DFT results

Li$_2$MnFe(BO$_3$)$_2$ (Cc) / r²SCAN+U shifted to the HSE06 gap / refractive index at long wavelengths 1.74 / electronic permittivity 3.02 / refractive index at 589 nm 1.76 / birefringence at long wavelengths 0.043 / birefringence at 589 nm 0.044 / Abbe number 44
K$_2$TlCrI$_6$ (R-3) / r²SCAN+U+rVV10 shifted to the HSE06 gap / refractive index at long wavelengths 2.23 / electronic permittivity 4.99 / refractive index at 589 nm 2.60 / birefringence at long wavelengths 0.051 / birefringence at 589 nm 0.975 / onset of direct absorption at 1 per μm 1.82 eV
Tl$_3$NbS$_4$ (I-43m) / r²SCAN+rVV10 shifted to the HSE06 gap / refractive index at long wavelengths 2.66 / electronic permittivity 7.05 / refractive index at 589 nm 2.89 / Abbe number 8.7 / onset of direct absorption at 1 per μm 3.13 eV / calculated onset above band gap 0.00 eV
NaPr$_3$Ge$_4$O$_{13}$ (P-1) / r²SCAN shifted to the HSE06 gap / refractive index at long wavelengths 1.83 / electronic permittivity 3.35 / refractive index at 589 nm 1.86 / birefringence at long wavelengths 0.041 / birefringence at 589 nm 0.043 / Abbe number 48
MgMnSb2S4Br2 (C2/m) / r²SCAN+rVV10 shifted to the HSE06 gap / refractive index at long wavelengths 2.72 / electronic permittivity 7.39 / refractive index at 589 nm 2.98 / birefringence at long wavelengths 0.351 / birefringence at 589 nm 0.496 / onset of direct absorption at 1 per μm 2.55 eV
ordered CdTe$_{0.5}$S$_{0.5}$ (I-42d) / r²SCAN+rVV10 shifted to the HSE06 gap / refractive index at long wavelengths 2.53 / electronic permittivity 6.39 / refractive index at 589 nm 2.80 / birefringence at long wavelengths 0.003 / birefringence at 589 nm 0.035 / onset of direct absorption at 1 per μm 1.76 eV
AgZnCoF6 (Cc) / r²SCAN+U shifted to the HSE06 gap / refractive index at long wavelengths 1.85 / electronic permittivity 3.44 / refractive index at 589 nm 1.47 / birefringence at long wavelengths 0.115 / birefringence at 589 nm 0.739 / onset of direct absorption at 1 per μm 1.87 eV
Cs$_2$TlGaF$_6$ (Fm-3m) / r²SCAN shifted to the HSE06 gap + spin-orbit coupling / refractive index at long wavelengths 1.63 / electronic permittivity 2.64 / refractive index at 589 nm 1.65 / Abbe number 44 / onset of direct absorption at 1 per μm 6.13 eV / calculated onset above band gap 0.42 eV
strontium boroarsenate (P3$_1$21) / r²SCAN shifted to the HSE06 gap / refractive index at long wavelengths 1.69 / electronic permittivity 2.87 / refractive index at 589 nm 1.71 / birefringence at long wavelengths 0.033 / birefringence at 589 nm 0.034 / Abbe number 65
TlCrGe$_2$Cl$_8$ (P-3) / r²SCAN+U+rVV10 shifted to the HSE06 gap / refractive index at long wavelengths 2.07 / electronic permittivity 4.28 / refractive index at 589 nm 2.15 / birefringence at long wavelengths 0.006 / birefringence at 589 nm 0.019 / Abbe number 18
TlScGeBr6 (P312) / r²SCAN+rVV10 shifted to the HSE06 gap / refractive index at long wavelengths 2.11 / electronic permittivity 4.46 / refractive index at 589 nm 2.22 / birefringence at long wavelengths 0.057 / birefringence at 589 nm 0.084 / Abbe number 13
strontium tantalum oxynitride (Pc) / r²SCAN shifted to the HSE06 gap / refractive index at long wavelengths 2.38 / electronic permittivity 5.67 / refractive index at 589 nm 2.53 / birefringence at long wavelengths 0.146 / birefringence at 589 nm 0.221 / onset of direct absorption at 1 per μm 2.93 eV